GeRu$_{2}$Si [P2$_{1}$, monoclinic], +1.6% uniaxial deformation along [010], cell otherwise fixed; MACE-MPA-0 (machine-learned potential); E$_{strained}$ − E$_{unstrained}$: 2.657 meV/atom; uniaxial normal stress (compression negative): 3.731 GPa